First-principles data

Al3Ge2 in P4/mbm, #127 / MACE-MPA-0 (machine-learned potential) / lowest q = 0 optical phonon frequency ν_opt (minus sign if imaginary): 34.00 1/cm
VMo3S6Se2 in Pm, #6 / GFN1-xTB (tight binding) (remark: doubtful: it relaxed to a cell whose proportions differ from the given one's by over 8%) / lowest q = 0 optical phonon frequency ν_opt (minus sign if imaginary): 11.65 1/cm
WSiC2 in P6_3mc, #186, (0001)-plane biaxial strain: +3% / DFT-r2SCAN / lowest q = 0 optical phonon frequency ν_opt (minus sign if imaginary): 56.71 1/cm
TiW in Cmmm, #65, (001)-plane biaxial strain: +2% / DFT-PBE / lowest q = 0 optical phonon frequency ν_opt (minus sign if imaginary): 146.1 1/cm
Sr2GaTaO6 in Fm-3m, #225, +3% equibiaxial strain in (110), other strain components zero / DFT-PBEsol / lowest q = 0 optical phonon frequency ν_opt (minus sign if imaginary): -100.1 1/cm / ε_∞ (isotropic average): 4.597 / static refractive index n(0) averaged over directions: 2.144
Na2Cu2SeTe in P4mm / PET-OMat-S (machine-learned potential) / lowest q = 0 optical phonon frequency ν_opt (minus sign if imaginary): -25.69 1/cm
GaAl2N2As in Imm2 / DFT-PBE / lowest q = 0 optical phonon frequency ν_opt (minus sign if imaginary): 118.3 1/cm
Ge7Si in Amm2, +2.25% shear strain between [001] and [100] / PET-OMAD-S (machine-learned potential) / lowest q = 0 optical phonon frequency ν_opt (minus sign if imaginary): 57.53 1/cm